DFT results

Crystal, Space group, System, Method, Remark, Result, lab value
SrY, #65, -, PBEsol, -, E_form 0.25 eV per atom, -
ordered GaSe0.5S0.5, -, nanosheet, PBE, doubtful, harmonic mean of the directional hole effective masses 2.399 m₀, -
PbTiO3, #38, +2% isotropic strain within the (001) plane, GW (G0W0@PBE), -, computed smallest direct gap 4.206 eV, -
ordered Cd0.5Hg0.5S0.5Te0.5, #123, at 1.5 GPa, PBEsol, -, dilatation ΔV/V -2.082 %, -
InAlPBi, #25, -, PBE, -, B_0 49 GPa, -
Sc2InBN4, #156, -, WC, -, harmonic mean of the directional hole effective masses 0.554 m₀, -
LiCuIn2Se4, I-4, -1.2% biaxial strain in the (001) plane, PET-OMAD-S (machine-learned potential), -, frequency of the lowest Γ-point optical mode (negative values denote imaginary frequencies) 54.98 cm-1, -
CsGaMnO4, #44, -, PBE+U, -, total magnetic moment per atom 0.43 μB/atom, -
Ta3N5, Cmcm, "+1.6% biaxial strain in the (001) plane, other dimensions held", PBE, doubtful, harmonic mean of the directional hole effective masses 0.486 m₀, -
ZrAgSi2, #129, under +5.4% shear between [110] and [001], PET-OMat-S (machine-learned potential), -, strain energy per atom 11.39 meV atom⁻¹; σ_shear 3.904 GPa, -
Pb4SnSe4Te, #160, -, rev-vdW-DF2, doubtful: the gap is so narrow that the bands may be inverted, harmonic mean of the directional hole effective masses 0.101 m₀, -
Mg3ZnTe4, P-43m, -1% biaxial strain in the (111) plane, PBE0@PBE, -, computed smallest direct gap 3.294 eV, -
NaN3, #12, at 3 GPa, PBEsol+D3(BJ), -, computed smallest direct gap 4.611 eV, -
HfO2, Pca21, +0.8% uniaxial strain along [010], SCAN, -, computed bandgap 4.86 eV, "unstrained HfO2 (monoclinic, P21/c): band gap 5.7 eV"
CdSiCl6, -, nanosheet, HSE06+D3(BJ), -, computed bandgap 5.18 eV, -
GaAlS3, #148, -, PBE, -, harmonic mean of the directional hole effective masses 0.635 m₀, -
hexagonal close-packed Zr, -, -, PBEsol, -, frequency of the lowest Γ-point optical mode (negative values denote imaginary frequencies) 67.21 cm-1, -
YSc2AlN4, #10, -, r²SCAN0, -, computed bandgap 2.38 eV, -
InGa2P3, #119, -, GFN1-xTB (tight binding), -, G_VRH 35.78 GPa; aggregate Young's modulus Y (VRH) 92.08 GPa; elastic stiffness coefficient c11 126.0 GPa; elastic stiffness coefficient c12 32.77 GPa; elastic stiffness coefficient c13 55.90 GPa; elastic stiffness coefficient c33 106.0 GPa, -
Hf2ZrMoN4, #156, -, PBE, -, DOS near E_F (about ±0.4 eV) 0.399 states/eV per atom, -
ordered Si0.5Ge0.5, #187, at 1 GPa, SCAN, -, volume per atom 21.1 Å^3/atom, -
HfGeO4, #115, -, SevenNet-l3i5 (machine-learned potential), -, frequency of the lowest Γ-point optical mode (negative values denote imaginary frequencies) -79.59 cm-1, -
Li4TiO4, #63, under +6.75% shear between [001] and [010], PBEsol, doubtful, harmonic mean of the directional hole effective masses 2.323 m₀, -
SnSi4C5, Imm2, -4.5% biaxial strain in the (001) plane, PBE+D3(BJ), -, computed bandgap 0.28 eV, -
Cs4MnAs2Cl12, #166, -1.5% [1-100] uniaxial strain, PET-OMat-S+D3(BJ) (machine-learned potential), -, strain energy per atom 0.556 meV atom⁻¹; applied uniaxial stress (σ > 0 for tension) -0.417 GPa, -
BeCd4Se2Te3, #8, -, r²SCAN, -, volume per atom 29.8 Å^3/atom, -
ordered Zr0.75Ti0.25Si, #6, -, PET-OMAD-S (machine-learned potential), -, E_form -0.97 eV per atom, -
Pb2ZnF6, I4/mmm, at 7.5 GPa, optB88-vdW, -, volume per atom 13.0 Å^3/atom, -
BaEuNi4P4, C2/m, -, PBEsol, -, unit-cell parameter a 11.67 Å; unit-cell edge length b 3.863 Å; c-axis length 7.746 Å; crystallographic density D_x 6.527 g/cc; average nearest-neighbour interatomic distance 2.399 Å; lattice angle β of the conventional cell 109.2 deg, -
Hf3P2S3, #189, +1% isotropic strain within the (0001) plane, PBE, -, unit-cell parameter a 7.184 Å; c-axis length 3.548 Å; crystallographic density D_x 7.263 g/cc; average nearest-neighbour interatomic distance 2.582 Å; shortest Hf nearest-neighbour distance 2.502 Å; d_max from Hf to its first coordination shell 2.822 Å, -
ScTaO4, #115, -, PBEsol, doubtful: it includes the strain energy of another functional's geometry, E_form -3.12 eV per atom, -
ordered Hf0.25Ti0.75N, #123, -, optB88-vdW, -, DOS near E_F (about ±0.2 eV) 0.415 states/eV per atom, -